Crystal & Symmetry & System & Theory & Surface energy per unit area [J m-2] \\
\hline
Al4RhIr2Ca & No. 166 & (10-10) face, 3.6 Å thick film & DFT-PBEsol & 1.89 \\